Simulation summary

Crystal & System & Method & Minimum Ta-Al internuclear distance [Å] & Minimum Ta-Sc internuclear distance [Å] & Bader charge q_B of the Ta impurity [e] & GB expansion along the plane normal, referenced to the clean GB [Å] \\
\hline
Ta substituting for Al at the Σ11 (113)[1-10] symmetric tilt grain boundary in L12 Al3Sc & 1.81 solute atoms per nm² & r2SCAN & 2.87 & 2.89 & -0.64 & 0.06 \\